First-principles data

Within DFT (PBEsol), Li3MoO3F3 (R3) (+1% biaxial strain in the (0001) plane) is found to have a lowest ω_opt(Γ) (< 0 if imaginary) of 149.8 1/cm, an average ε∞ of 2.978, a polarization-averaged long-wavelength refractive index of 1.726 and a linear birefringence (e-ray index minus o-ray index) of -0.135. CuLaO3 (R-3c) (uniaxial [11-20] strain of +2.4%, laterally clamped) was studied in DFT (r2SCAN), where its lowest ω_opt(Γ) (< 0 if imaginary) equals 51.18 1/cm.